First-principles data

## FePt8, (100) film, about 8 Å thick ({110} on the underlying cubic axes), with Ag for the outermost Pt
SCAN+rVV10 results
work function φ: 4.39 eV

## Si8 Ta2 Ti3 Zr3 [Pm, monoclinic], neutral titanium vacancy (V_Ti) (site 3 of 3), 32-atom cell, μi = μi(pure element)
r²SCAN results
defect formation enthalpy ΔHf: 2.81 eV

## Ba1 Bi2 Ca2 S1 Sr1 [Fmm2, orthorhombic]
r²SCAN results
CBM effective mass: 0.25 m_0

## Ir1 Sc1 Ti1 [P-62m, hexagonal], (10-10) slab, 15.0 Å slab
DFT-LDA results
work function φ: 2.92 eV

## silicon monotelluride [C2, monoclinic], 2D form, thickness of 2 layers
HSE06+D3 results
calculated minimum direct band gap: 1.171 eV

## Al2 N1 P1 [Cm, monoclinic], (010) slab, 6.9 Å slab
HSE results
ionization potential: 5.96 eV

## B1 Ga1 Zr4 [P4/mcc, tetragonal]
HSE results
electronic density of states near the Fermi level (within about 0.4 eV): 0.780 states/eV per atom

## YInV2O8 [I-4m2], Mo substituting for V (site 2 of 2), 1 in 8
DFT-LDA results
remark: doubtful: it includes the strain energy of another functional's geometry
substitution energy E_sub: 2.62 eV

## Au5 Pd4, (001) surface slab, roughly 12 Å in thickness, corresponding to a {100} face of the cubic parent
HSE results
electronic density of states near the Fermi level (within about 0.2 eV): 0.339 states/eV per atom

## Ga1 Si1 Zr4 [I422, tetragonal], neutral native zirconium interstitial (Zr_i), 24 atoms/cell
r²SCAN results
electronic density of states near the Fermi level (within about 0.4 eV): 0.636 states/eV per atom

## Pb4 S1 Se1 Te2 [R-3m, rhombohedral]
HSE results
calculated maximum bandgap in the neighbourhood of the Fermi energy: 0.959 eV
calculated energy of the lowest unoccupied state relative to the highest occupied state: 0.959 eV

## In1 La4 Rh1 [C2/c, monoclinic], (001) slab, 8.4 Å slab
GGA-PBEsol results
calculated Eg: 0.00 eV

## germanium telluride [P2_12_12_1, orthorhombic]
HSE03 results
calculated Eg: 0.64 eV
expt.: GeTe (amorphous): optical gap = 0.7 eV (298 K, Tauc gap)

## Gd1 Mn2 Si2 [I4/mmm, tetragonal], (100) slab, 5.8 Å slab
HSE03 results
electronic density of states near the Fermi level (within about 0.2 eV): 0.496 states/eV per atom
spin polarisation near the Fermi level: 31.66 %
maximum spin magnetic moment on a single atom: 7.224 μB

## HfRu2Ge [Fm-3m]
r2SCAN+rVV10 results
electronic density of states near the Fermi level (within about 0.4 eV): 0.169 states/eV per atom

## SrZn2Sn2 [P21/m], (010) surface, 6.8 Å film
HSE results
remark: doubtful: it includes the strain energy of another functional's geometry
surface energy: 0.64 J/m²